Computed values

* SF₆ adsorbed on monolayer WSe₂ (freestanding), coverage 0.66 per nm², intact: r2SCAN+rVV10 shortest non-bonded adsorbate F to surface Se distance 3.48 Å, maximum change in S–F bond length upon adsorption 0.002 Å